Computed values

A (101)-oriented surface of Ru4CuAl5 in P4/mmm, #123 (11.8 Å thick) was studied in BEEF-vdW (remark: doubtful: it includes the strain energy of another functional's geometry), where its surface energy γ equals 2.6 J m-2.